Simulation summary

We ran r²SCAN+rVV10 on a neutral Bi atom on Si's site in clean Si(001)-2×1 covered by a two-atomic-layer Ge overlayer (surface supercell of 2.36 nm²) (remark: includes a rearrangement of the surface; the reference's carrier lies at the surface, so it depends on that one's depth) and found that its d̄(Bi–host), third layer, under-row site is 2.78 angstrom.
When the reaction Bi (adatom) + P (top layer) → Bi (top layer) + P (adatom) (incorporation of an adatom) on clean InP (110) facet (surface supercell of 1.47 nm²) is calculated with r²SCAN+rVV10, the average bond length between the Bi adatom and the host atoms is 3.00 angstrom and the average distance from the top-layer Bi atom to its bonded host neighbors is 2.87 angstrom.